DFT results

ScIrAl (Cmcm) | r2SCAN | shear modulus: 62 GPa | Young's modulus: 163 GPa
anatase titanium dioxide | DD-RSH-CAM | calculated excess of the least direct gap over the band gap by DD-RSH-CAM: 0.40 eV